Computed values

Within HSE06, P vacancy near the pseudomorphic In<sub>0.5</sub>Ga<sub>0.5</sub>P/GaAs(001) interface (depth in In<sub>0.5</sub>Ga<sub>0.5</sub>P = 0.7 Å relative to interface 1, first-shell neighbours 3×Ga, 1×In) (remark: one site in one model; one charge is only metastable; includes a wider rearrangement of the stack; not converged with the cell's size; this method missed its lab check; includes rebonding) is found to have an ε<sub>vert</sub>(-2→-3) − E<sub>VBM</sub>(GaAs) of 1.62 eV, a Franck-Condon shift in the final state of the -2 → -3 charge transition of 0.36 eV, an ε<sub>vert</sub>(-3→-2) − E<sub>VBM</sub>(GaAs) of 0.94 eV, a Franck-Condon shift in the final state of the -3 → -2 charge transition of 0.32 eV and a mass-weighted structural difference between the equilibrium geometries in charge states -2 and -3 of 5.9 amu^½ Å.